diaboleite (Cl2CuH4O4Pb2), -2% biaxial strain in the (001) plane | PBEsol | strain normal to the (001) plane: 1.675 %
O8Sc2TaV [I-4, no. 82], +3% biaxial strain in the (001) plane | r2SCAN | strain normal to the (001) plane: -2.075 %